DFT results

Ag2RuF6 (#12), 99Ru nuclear gamma resonance (NGR) spectrum | r²SCAN | isomer shift against Ru metal (Ru) -0.40 mm/s | quadrupole coupling (Ru) 1.61 mm/s | field gradient Vzz (Ru) 20.8 ×10²¹ V/m² | field gradient's asymmetry (Ru) 0.07
Hf3Co2Ru (#123), 99Ru nuclear gamma resonance (NGR) spectrum | r²SCAN | isomer shift against Ru metal (Ru) -0.03 mm/s | quadrupole coupling (Ru) 0.01 mm/s | field gradient Vzz (Ru) 0.193 ×10²¹ V/m² | field gradient's asymmetry (Ru) 0.00
ScRuRhIn (#47), 99Ru nuclear gamma resonance (NGR) spectrum | r²SCAN | isomer shift against Ru metal (Ru) -0.52 mm/s | quadrupole coupling (Ru) 0.29 mm/s | field gradient Vzz (Ru) 3.69 ×10²¹ V/m² | field gradient's asymmetry (Ru) 0.49
LiSr2RuN4 (#11), 99Ru nuclear gamma resonance (NGR) spectrum | r²SCAN | isomer shift against Ru metal (Ru) 0.74 mm/s | quadrupole coupling (Ru) -0.56 mm/s | field gradient Vzz (Ru) -7.26 ×10²¹ V/m² | field gradient's asymmetry (Ru) 0.02
Sc2RuAl3 (#166), 99Ru nuclear gamma resonance (NGR) spectrum | r²SCAN | isomer shift against Ru metal (Ru) -0.27 mm/s | quadrupole coupling (Ru) 0.12 mm/s | field gradient Vzz (Ru) 1.57 ×10²¹ V/m² | field gradient's asymmetry (Ru) 0.00
TiFeRuSn (#216), 99Ru nuclear gamma resonance (NGR) spectrum | r²SCAN | isomer shift against Ru metal (Ru) -0.38 mm/s | quadrupole coupling (Ru) 0.00 mm/s | field gradient Vzz (Ru) -0.011 ×10²¹ V/m² | field gradient's asymmetry (Ru) 0.00
BaRuAl3 (#221), 99Ru nuclear gamma resonance (NGR) spectrum | r²SCAN | isomer shift against Ru metal (Ru) -0.17 mm/s | quadrupole coupling (Ru) 0.00 mm/s
RuPt2 (#71), 99Ru nuclear gamma resonance (NGR) spectrum | r²SCAN | isomer shift against Ru metal (Ru) -0.36 mm/s | quadrupole coupling (Ru) 0.03 mm/s
Ru2FeAl (#123), 99Ru nuclear gamma resonance (NGR) spectrum | r²SCAN | isomer shift against Ru metal (Ru) -0.26 mm/s
EuRu2As2 (#139), 99Ru nuclear gamma resonance (NGR) spectrum | r²SCAN | isomer shift against Ru metal (Ru) -0.57 mm/s | quadrupole coupling (Ru) 0.20 mm/s | field gradient Vzz (Ru) 2.53 ×10²¹ V/m² | field gradient's asymmetry (Ru) 0.00
SrRuGe3 (#194), 99Ru nuclear gamma resonance (NGR) spectrum | r²SCAN | isomer shift against Ru metal (Ru) -0.57 mm/s | quadrupole coupling (Ru) 0.35 mm/s | field gradient Vzz (Ru) 4.54 ×10²¹ V/m² | field gradient's asymmetry (Ru) 0.00
ScRu2RhGa4 (#166), 99Ru nuclear gamma resonance (NGR) spectrum | r²SCAN | isomer shift against Ru metal (Ru) -0.48 mm/s | quadrupole coupling (Ru) 0.00 mm/s | field gradient Vzz (Ru) -0.041 ×10²¹ V/m² | field gradient's asymmetry (Ru) 0.00
Nb2V3Ru (#166), 99Ru nuclear gamma resonance (NGR) spectrum | r²SCAN | isomer shift against Ru metal (Ru) 0.38 mm/s | quadrupole coupling (Ru) 0.13 mm/s | field gradient Vzz (Ru) 1.65 ×10²¹ V/m² | field gradient's asymmetry (Ru) 0.00
LaRuGeF (#129), 99Ru nuclear gamma resonance (NGR) spectrum | r²SCAN | isomer shift against Ru metal (Ru) -0.41 mm/s | quadrupole coupling (Ru) 0.62 mm/s | field gradient Vzz (Ru) 7.99 ×10²¹ V/m² | field gradient's asymmetry (Ru) 0.00
Ca2Ru2Ge2C (#12), 99Ru nuclear gamma resonance (NGR) spectrum | r²SCAN | isomer shift against Ru metal (Ru) -0.16 mm/s | quadrupole coupling (Ru) 0.17 mm/s | field gradient Vzz (Ru) 2.14 ×10²¹ V/m² | field gradient's asymmetry (Ru) 0.55
Ru2ZrGa (#225), 99Ru nuclear gamma resonance (NGR) spectrum | r²SCAN | isomer shift against Ru metal (Ru) -0.44 mm/s | quadrupole coupling (Ru) 0.00 mm/s
Y3Ru2Ga9 (#71), 99Ru nuclear gamma resonance (NGR) spectrum | r²SCAN | isomer shift against Ru metal (Ru) -0.57 mm/s | quadrupole coupling (Ru) -0.17 mm/s | field gradient Vzz (Ru) -2.18 ×10²¹ V/m² | field gradient's asymmetry (Ru) 0.13
YRuRhP2 (#119), 99Ru nuclear gamma resonance (NGR) spectrum | r²SCAN | isomer shift against Ru metal (Ru) -0.52 mm/s | quadrupole coupling (Ru) -0.11 mm/s | field gradient Vzz (Ru) -1.37 ×10²¹ V/m² | field gradient's asymmetry (Ru) 0.00
SrCaMnRuO6 (P21), 99Ru Mössbauer spectrum | r²SCAN | isomer shift against Ru metal (Ru) -0.06 mm/s | quadrupole coupling (Ru) -0.23 mm/s | field gradient Vzz (Ru) -2.93 ×10²¹ V/m² | field gradient's asymmetry (Ru) 0.92
CeNiRu2B2 (#65), 99Ru nuclear gamma resonance (NGR) spectrum | r²SCAN | isomer shift against Ru metal (Ru) -0.15 mm/s | quadrupole coupling (Ru) 0.54 mm/s | field gradient Vzz (Ru) 6.99 ×10²¹ V/m² | field gradient's asymmetry (Ru) 0.82
Y3RuAg2 (P4/mmm), 99Ru Mössbauer spectrum | r²SCAN | isomer shift against Ru metal (Ru) -0.12 mm/s | quadrupole coupling (Ru) 0.19 mm/s | field gradient Vzz (Ru) 2.48 ×10²¹ V/m² | field gradient's asymmetry (Ru) 0.00
Rb6RuF12 (#148), 99Ru nuclear gamma resonance (NGR) spectrum | r²SCAN | isomer shift against Ru metal (Ru) 0.08 mm/s | quadrupole coupling (Ru) 0.04 mm/s | field gradient Vzz (Ru) 0.51 ×10²¹ V/m² | field gradient's asymmetry (Ru) 0.00
La6RuIr2Au (#146), 99Ru nuclear gamma resonance (NGR) spectrum | r²SCAN | isomer shift against Ru metal (Ru) 0.30 mm/s | quadrupole coupling (Ru) -0.25 mm/s | field gradient Vzz (Ru) -3.24 ×10²¹ V/m² | field gradient's asymmetry (Ru) 0.00
Yb2MgRuO6 (#148), 99Ru nuclear gamma resonance (NGR) spectrum | r²SCAN | isomer shift against Ru metal (Ru) -0.04 mm/s | quadrupole coupling (Ru) -0.65 mm/s | field gradient Vzz (Ru) -8.40 ×10²¹ V/m² | field gradient's asymmetry (Ru) 0.04
Sc2RuPt (#123), 99Ru nuclear gamma resonance (NGR) spectrum | r²SCAN | isomer shift against Ru metal (Ru) -0.13 mm/s | quadrupole coupling (Ru) 0.19 mm/s | field gradient Vzz (Ru) 2.46 ×10²¹ V/m² | field gradient's asymmetry (Ru) 0.00
Sc5RuRh4 (P4/mmm), 99Ru Mössbauer spectrum | r²SCAN | isomer shift against Ru metal (Ru) -0.11 mm/s | quadrupole coupling (Ru) 0.25 mm/s | field gradient Vzz (Ru) 3.27 ×10²¹ V/m² | field gradient's asymmetry (Ru) 0.00
Nd3RuO7 (#38), 99Ru nuclear gamma resonance (NGR) spectrum | r²SCAN | isomer shift against Ru metal (Ru) 0.03 mm/s | quadrupole coupling (Ru) 0.64 mm/s | field gradient Vzz (Ru) 8.24 ×10²¹ V/m² | field gradient's asymmetry (Ru) 0.07
TaRuSi (#62), 99Ru nuclear gamma resonance (NGR) spectrum | r²SCAN | isomer shift against Ru metal (Ru) -0.17 mm/s | quadrupole coupling (Ru) 0.12 mm/s | field gradient Vzz (Ru) 1.59 ×10²¹ V/m² | field gradient's asymmetry (Ru) 0.28
Ca2NiRuSn4 (#38), 99Ru nuclear gamma resonance (NGR) spectrum | r²SCAN | isomer shift against Ru metal (Ru) -0.52 mm/s | quadrupole coupling (Ru) -0.30 mm/s | field gradient Vzz (Ru) -3.92 ×10²¹ V/m² | field gradient's asymmetry (Ru) 0.89
Ba2RuOsO6 (#166), 99Ru nuclear gamma resonance (NGR) spectrum | r²SCAN | isomer shift against Ru metal (Ru) -0.59 mm/s | field gradient's asymmetry (Ru) 0.00
TbRu2Si2 (#139), 99Ru nuclear gamma resonance (NGR) spectrum | r²SCAN | isomer shift against Ru metal (Ru) -0.29 mm/s | quadrupole coupling (Ru) 0.47 mm/s | field gradient Vzz (Ru) 6.10 ×10²¹ V/m² | field gradient's asymmetry (Ru) 0.00
Y3RuGa3Sn2 (#189), 99Ru nuclear gamma resonance (NGR) spectrum | r²SCAN | isomer shift against Ru metal (Ru) -0.32 mm/s | quadrupole coupling (Ru) 0.16 mm/s | field gradient Vzz (Ru) 2.04 ×10²¹ V/m² | field gradient's asymmetry (Ru) 0.00